r2SCAN meta-GGA run on orthorhombic ZrCu₆Zn₆ (Immm) finished: ΔH_f = -0.15 eV/atom
r2SCAN+rVV10 run on Hg3PaSe2Br6 (C2/m) finished: ΔH_f = -0.89 eV/atom
r2SCAN+rVV10 run on tetragonal TaSiSe (P4/nmm) finished: ΔH_f = -0.64 eV/atom
r2SCAN+U+rVV10 run on monoclinic PbMnI₄ (C2/m) finished: ΔH_f = -0.77 eV/atom
r2SCAN meta-GGA run on hexagonal Co₂Ta₉Se₆ (P-62m) finished: ΔH_f = -0.58 eV/atom
r2SCAN meta-GGA run on rhombohedral Ba₃Rh₂IrO₉ (R-3m) finished: ΔH_f = -1.84 eV/atom
r2SCAN meta-GGA run on ScZrMn17 (P1) finished: ΔH_f = 0.02 eV/atom
r2SCAN+U run on monoclinic Mn₆Cr₉O₂₀ (Cm) finished: ΔH_f = -2.31 eV/atom
r2SCAN meta-GGA run on LaMgZn2In (I-4m2) finished: ΔH_f = -0.43 eV/atom
r2SCAN meta-GGA run on monoclinic MgZn₃Ga (P2₁/m) finished: ΔH_f = -0.03 eV/atom
r2SCAN meta-GGA run on tetragonal ScPd₆Al (P4/mmm) finished: ΔH_f = -0.74 eV/atom
r2SCAN meta-GGA run on monoclinic Cr₂Ni₃Rh₄ (C2/m) finished: ΔH_f = -0.04 eV/atom
r2SCAN meta-GGA run on monoclinic Ti₂Nb₂In (C2/m) finished: ΔH_f = -0.09 eV/atom
r2SCAN+U run on Li2MgMnBr6 (R3) finished: ΔH_f = -1.56 eV/atom
r2SCAN meta-GGA run on orthorhombic Ti₂BiSb (Pbcm) finished: ΔH_f = -0.40 eV/atom
r2SCAN+rVV10 run on monoclinic FeTaSe₃ (P2₁/m) finished: ΔH_f = -0.70 eV/atom
r2SCAN meta-GGA run on tetragonal Nb₅Cu (P4/mmm) finished: ΔH_f = 0.04 eV/atom
r2SCAN meta-GGA run on orthorhombic Cu₃Au₃Al₂ (Immm) finished: ΔH_f = -0.18 eV/atom
r2SCAN+rVV10 run on monoclinic C₈H₁₆N₂O₄ (P2₁) finished: ΔH_f = -0.44 eV/atom
r2SCAN meta-GGA run on orthorhombic ordered Hf₁.₅Zr₂.₅N (Ibam) finished: ΔH_f = -0.73 eV/atom
r2SCAN meta-GGA run on tetragonal Ba₂PdPt₄Ge₃ (P-4m2) finished: ΔH_f = -0.72 eV/atom
r2SCAN meta-GGA run on CaIrGe2 (Cmcm) finished: ΔH_f = -0.65 eV/atom
r2SCAN+rVV10 run on orthorhombic C₄H₁₀I₃NOPb (P2₁2₁2₁) finished: ΔH_f = -0.36 eV/atom
r2SCAN+rVV10 run on rhombohedral K₄U₃ZrS₈ (R-3m) finished: ΔH_f = -1.76 eV/atom